Computed values

Compound, Symmetry, System, Theory, Theoretical smallest direct gap [eV]
SnZnSe2, R3m, "freestanding sheet, 2-layer-thick film", PBE+D3(BJ), 0.797